Simulation summary

the cupric oxide (101) surface (P42/mmc) (5.1 Å thick layer) was studied in LDA, where its vacuum work function equals 6.1 eV. In experiments on CuO (C2/c), the work function is 5.34 eV (photoelectric threshold of semiconductor, surface possibly not fully clean). The (010) surface of SnSi2Ge3 (Imm2) (12.0 Å film, hydrogen-capped) was studied in LDA, where its slab thickness between the outermost non-H nuclei equals 10.20 Å and its d_min (non-H atoms only) equals 2.362 Å. the GeO4Ti (100) surface (Pmn21) (4.4 Å thick layer) was studied in LDA+U, where its electron affinity χ equals 5.3 eV. SiGe3 (P-4m2) was studied in GFN1-xTB (tight binding), where its θD from the mean sound velocity equals 335.0 K. Within r2SCAN+rVV10, a two-dimensional crystal of PS3Sn (R-3) (1L) is found to have an electron band mass of 0.78 m_0. Within rVV10, a two-dimensional crystal of C2CoN2S2 (C2/m) (1L) is found to have a largest single-site spin moment (m_max) of 0.752 μ_B. Neutral antisite Ge on the Si sublattice (next to 4 Ge, 1 Mo, 1 Si and 4 W) in Ge2MoSi4W2 (Fmm2) (27-atom cell, chemical potentials of the pure elements) was studied in LAK (remark: doubtful: it includes the strain energy of another functional's geometry), where its defect formation energy equals 0.7 eV. Within rev-vdW-DF2, AgCdLi2 (F-43m) (remark: doubtful: it includes the strain energy of another functional's geometry) is found to have an E_f of -0.2 eV per atom.